DFT results

Cs2VF4 [I4/mmm, #139], (1 0 0)-oriented surface, t_film = 4.2 Å by HSE06 (remark: not the ground state) => mean distance to the closest neighbouring atom 2.292 Å, distance between the top and bottom atomic planes of the slab 3.008 Å, minimum nearest-neighbour distance 2.018 Å
V2Se3 [P21/m], (010) surface, 8.2 Å film by PBEsol => mean distance to the closest neighbouring atom 2.359 Å, distance between the top and bottom atomic planes of the slab 7.513 Å, minimum nearest-neighbour distance 2.283 Å